La₃ZnO₄ in #215 | MACE-MPA-0 (machine-learned potential) | elastic Debye temperature θ_D 167.9 K
ordered Zn₀.₅Cd₀.₅O in #123 | PBE | elastic Debye temperature θ_D 379.8 K
NaLiTaNbO₆ in #146 | SevenNet-0 (machine-learned potential) | elastic Debye temperature θ_D 434.5 K
Ga₂Al₃B₃N₈ in #6 | PET-OMAD-S (machine-learned potential) | elastic Debye temperature θ_D 914.3 K
BaSrTiSnO₆ in #82 | rigid-ion Morse (force field) (remark: doubtful) | elastic Debye temperature θ_D 537.3 K
Zn₄SSeTe₂ in #156 | PBEsol | elastic Debye temperature θ_D 253.4 K
Cd₈SeS₃Te₄ in #156 | SevenNet-0 (machine-learned potential) | elastic Debye temperature θ_D 146.1 K
Sn2Ge3Se2S3 in Cm | SevenNet-l3i5 (machine-learned potential) | elastic Debye temperature θ_D 159.7 K
Y₃ScGaInN₆ in #8 | MACE-MPA-0 (machine-learned potential) | elastic Debye temperature θ_D 444.5 K
AlGaPSb in #6 | PET-OMat-S (machine-learned potential) | elastic Debye temperature θ_D 316.9 K
Cu₃AgO₂ in #166 | MACE-MPA-0 (machine-learned potential) | elastic Debye temperature θ_D 125.5 K
RbSn₄P₃O₁₂ in #219 | MACE-MPA-0 (machine-learned potential) | elastic Debye temperature θ_D 240.3 K
Mg2SnSiN4 in Pc | PET-OMat-S (machine-learned potential) | elastic Debye temperature θ_D 613.9 K
ScAl₂InO₆ in #146 | PBEsol | elastic Debye temperature θ_D 683.1 K
Hg₃Cd₂SeTe₄ in #8 | PET-OMat-S (machine-learned potential) | elastic Debye temperature θ_D 146.3 K
SnSi3 in Fmm2 | r²SCAN | elastic Debye temperature θ_D 391.3 K